Calculated properties

- freestanding (100)-oriented tetragonal HfO2 (P42/nmc) thin film with a thickness of 8 cation layers, top and bottom surfaces each with 3 H2O added per 37 Å², Miller indices of the 3.6 × 3.6 × 5.2 Å cell: r2SCAN+rVV10 (remark: not checked against measurements; it may have no barrier to the lower form; only metastable) energy relative to the bulk monoclinic (P21/c) phase and free H2O at 0 K 79.7 meV per cation, energy above the lowest structure found for this film 41 meV per cation